clean As-terminated Si(001)-(2×1), reaction Ga (adatom) + As (top layer) → Ga (top layer) + As (adatom) (incorporation of an adatom), 2.36 nm² cell; r2SCAN+rVV10 (remark: not checked against measurements); ΔE_inc (negative if favourable) 0.24 eV
platinum dialuminide (PtAl2) (Fm-3m), Cl trapped at a vacancy of Pt; RPBE on rescaled r2SCAN geometries (remark: not checked against measurements; the lowest interstitial has a host atom off its site, which may take a high barrier to reach; in the undisturbed crystal it would dissolve less, bind to vacancies much more strongly and perhaps move faster); common logarithm of the vacancy content per matrix atom that puts half of the Cl in Cl–vacancy complexes at 100 °C -28.1; common logarithm of the vacancy content per matrix atom that puts half of the Cl in Cl–vacancy complexes at 400 °C -15.7; common logarithm of the vacancy content per matrix atom that puts half of the Cl in Cl–vacancy complexes at 800 °C -9.9
amorphous Ga-Zn oxide (Ga:Zn = 1:2), O atom (of a hydroxyl; neighbours Ga at 1.99 Å (which has 3 O), Zn at 2.01 Å (4 O), Zn at 2.08 Å (4 O); H at 1.033 Å; 1.03 Å from the defect) at interstitial H (charge -1; as a hydroxyl; nearest metals Ga at 2.4 Å, Zn at 2.5 Å, Zn at 2.5 Å, Zn at 2.7 Å and Zn at 2.7 Å); LAK on r2SCAN geometries (remark: such values missed their lab check; a learned potential made the glass; metals trap two of the electrons, and in HSE06 such forms are almost never as stable as charge +1; includes a lasting rearrangement of the glass); ¹⁷O quadrupole coupling C_Q (eQV_zz/h) 2.68 MHz; ηQ 0.84
ordered Hf0.5Zr0.5O2 (Pc), tantalum–yttrium complex (Ta(Hf)–Y(Hf)), an ordered alloy, in its lowest form at each charge; HSE06 (remark: the supercell may bias an open shell's anisotropy; not checked against measurements); lowest principal value of the elastic dipole tensor for q = -1, EF = E_VBM (positive = expansive) 3.8 eV; middle of the three eigenvalues of the elastic dipole P, charge state q = -1, Fermi level pinned at the VBM, P > 0 for expansion 6.9 eV; highest principal component of the elastic dipole tensor, P_max (charge state -1, Fermi level at the valence band maximum, positive for expansion of the host) 10.4 eV
4H-silicon carbide, interstitial hydrogen, 4H polytype, charge -1; r2SCAN + T-matrix (remark: not checked against measurements; the defect's scattering is probably a little low; a charged defect's resonance can depend on the cell's size); lowest resonance frequency in phonon scattering from the phase shifts, including broad resonances 7.3 THz
wurtzite AlN with B on 8.33% of the cation sites and Y on 8.33% of the cation sites, stress-free, one quasi-random Al40B4Y4N48 cell; HSE06 on r2SCAN+rVV10 geometries (remark: this method missed its lab check); computed bandgap energy (counting any defect levels) 4.73 eV
Zr at the Σ5 (001) twist GB in bcc Mo, one solute atom per 0.99 nm²; r2SCAN (remark: only its sign was checked against measurements); free-surface minus interface segregation energy per solute atom (Rice-Wang, negative = embrittling), with the most stable site on either fracture surface -0.58 eV; change in work of separation per unit area (solute at its most stable site on either fracture surface) -0.09 J/m²
an extra Mo atom in amorphous La2Si2O7, charge +5, mean over cells' lowest sites; r2SCAN (remark: this method missed its lab check; a learned potential made the glass); first-neighbour distance of the Mo atom 1.71 Å